tetragonal LiInO2, -1% (001) biaxial strain | DFT (PBEsol) | me*: 0.28 m_e
PbF2 [No. 225], at a pressure of 15 GPa | DFT (PBEsol) | Poisson's ratio from the Hill-averaged bulk and shear moduli: 0.433 | longitudinal acoustic velocity (polycrystalline average): 4.301 km s⁻¹ | isotropic aggregate VS: 1.474 km s⁻¹ | elastic-constant Debye temperature TD: 203.1 K; vs experimental value: PbF2 (fluorite, Fm-3m) at ambient pressure: Poisson's ratio 0.333 (300 K, Hill average of single-crystal elastic constants, ultrasonic pulse), longitudinal speed of sound 3.431 km/s (300 K, Hill average of single-crystal elastic constants, ultrasonic pulse), transverse speed of sound 1.717 km/s (single crystal, 300 K, Hill average of single-crystal constants, ultrasonic pulse), Debye temperature 221.2 K (single crystal, 300 K, from elastic constants, from Hill average velocities, ultrasonic pulse)
Li3Sb [No. 225], uniaxial strain ∥ [110]: +1.6% | PBEsol+D3 | reciprocal of the direction-averaged inverse hole effective mass: 0.268 m_e | energy difference ΔE with respect to the unstrained lattice: 0.935 meV atom⁻¹ | uniaxial stress (tension positive): 1.157 GPa
Cu3TaS4 [No. 121] | optB88-vdW (remark: doubtful) | reciprocal of the direction-averaged inverse hole effective mass: 2.000 m_e